Crystal & Symmetry & Method & Calculated band gap [eV] \\
\hline
tetragonal Y5RhPd4 intermetallic & P4/mmm & TM & 0.00 \\
trigonal RbGeVCl6 & P312 & DFT (LDA) & 0.18 \\